rev-vdW-DF2 predicts that the reaction PhMe* → cyclo[C(CH2)CHCHCHCHCH]* + H* on Mo(110) has a C-H bond length in the transition state (breaking bond) of 1.47 Å, a ν_imag of the transition state (magnitude, slab frozen) of 908 cm-1, a Bader charge on the adsorbate in the transition state (net) of -1.06 e and a ΔZPE‡ (forward) of -0.13 eV.
rev-vdW-DF2 gives the step in which adsorbed CH3NC(CH3)NC and adsorbed O react to give adsorbed CH2NC(CH3)NC and adsorbed OH on Ru(10-15) a C-H bond length in the transition state (breaking bond) of 1.42 Å, a forming H-O bond distance at the TS of 1.26 Å, a ν_imag of the transition state (magnitude, slab frozen) of 1455 cm-1, a Bader charge on the adsorbate in the transition state (net) of -1.59 e and a ΔZPE‡ (forward) of -0.17 eV.